compound & symmetry & case & functional & result & measured \\
\hline
NaAgClBr & R3m & (11-20) surface, 8.1 Å film & DFT-PBEsol & electron affinity (EA) 3.25 eV & - \\
MoS₈TaW₂ & P3m1, no. 156 & neutral S on the W site (site 2 of 2), 36 atoms/cell & r2SCAN+rVV10 & near-Fermi-level density of states (DOS, window half-width ≈ 0.4 eV) 0.226 states/eV per atom & - \\
C₂SiTa & P6₃mc, no. 186 & neutral Ta on the Si site, 32-atom host supercell, chemical potentials taken from the elemental phases & DFT-PBEsol & E_f 0.35 eV & - \\
beta-gallium(II) selenide & P6₃/mmc, no. 194 & sheet, 1 layer thick & HSE06@PBE & electron affinity (EA) 3.43 eV & GaSe (phase not stated): electron affinity = 3.35 eV \\
HfN₃Zr₂(001) & Immm, no. 71 & 14.4 Å thin film & DFT-PBEsol & mean distance to the closest neighbouring atom 2.207 Å; distance between the top and bottom atomic planes of the slab 12.61 Å; minimum interatomic distance 2.141 Å & - \\
CoPdGe2 & P21 & (001) surface, 14.6 Å film & DFT-PBEsol & surface energy per unit area 0.87 J m⁻² & - \\
rhombohedral Sb & R-3m & Sn substituting for Sb, 1 in 32 & PET-MAD-S 1.6 (machine-learned potential) & substitution energy E_sub 0.00 eV & - \\
BiSSbTe₂ & R3m, no. 160 & sheet, N = 3 layers & PBE+D3(BJ) & cleaving energy 0.57 J m⁻² & - \\